{"compound": "Ba2 Ca1 O12 Sr1 Ti4", "space_group": "I4/mmm, tetragonal", "method": "rigid-ion Morse (force field)", "volume per atom [A^3/atom]": 12.3}